Simulation summary

| crystal | case | theory | remark | total electron-impact ionization cross section at 10 eV [Å²] | total electron-impact ionization cross section at 12 eV [Å²] | total electron-impact ionization cross section at 15 eV [Å²] | total electron-impact ionization cross section at 20 eV [Å²] | total electron-impact ionization cross section at 30 eV [Å²] | total electron-impact ionization cross section at 50 eV [Å²] |
|---|---|---|---|---|---|---|---|---|---|
| gaseous MoCl4(NEtMe) | name: tetrachloro(ethylmethylamido)molybdenum | binary-encounter-Bethe (BEB) theory on G0W0 levels//ωB97X-D3(BJ) | not checked against measurements | 0.0915 | 1.21 | 4.94 | 12.0 | 21.5 | 28.9 |
| gaseous InCl(NMe2) | name: chloro(dimethylamido)indium | binary-encounter-Bethe (BEB) theory on G0W0 levels//ωB97X-D3(BJ) | not checked against measurements | 0.363 | 1.55 | 3.67 | 7.25 | 12.2 | 16.2 |